DFT results

Mg8AlSn7As16 [I-4, no. 82] by r2SCAN -> shear modulus 20 GPa, elastic modulus 52 GPa